Calculated properties

compound	system	functional	remark	Hf 4f7/2 core ionization energy (relative to the vacuum level of the surface with no adsorbate, calibrated using one experimental peak) [eV]
HfO<sub>2</sub>(-111) (monoclinic, hydroxylated, 2.3 terminal OH nm⁻² + 2.3 bridging OH nm⁻²)	surface Hf atom (bonded to 6 O, and to O of the adsorbate; 1.9 Å below the adsorbate-free surface's top heavy atom) beside the adsorbed product of the step O-W(NtBu)2(NMe2)* + H2O → O-W(NtBu)2(OH)* + HNMe2 (earlier: W(NtBu)2(NMe2)2 binds at O-H and loses NMe2 as HNMe2), surface coverage 0.76 nm⁻²	HSE06 ΔSCF on r2SCAN+rVV10 geometries	its lab check passed, but had no case like this; its calibration, in a metal, may not carry over; the product may have lower forms; less sure for a transition metal in a compound	21.27